bare GaAs(110), reaction Zn (adatom) + Ga (top layer) → Zn (top layer) + Ga (adatom) (incorporation of an adatom), 1.35 nm² surface cell
functional: r2SCAN+rVV10
q_Bader(Zn adatom): 0.25 e
top-layer Zn Bader charge: 0.56 e

PbZrO₃ (Pbam, #55), substitutional zinc on the lead site, 4-fold oxygen-coordinated 4g site, mean bond distance 2.50 Å
functional: DFT (r2SCAN)
remark: this charge state isn't settled
Bader charge of the Zn atom in charge state 0: 1.31 e
Bader charge of the Zn atom in charge state -2: 0.11 e